[r²SCAN, by a search for non-collinear orders] VSe in P63/mmc: total magnetic moment allowing for noncollinear order = 0.00 μB per formula unit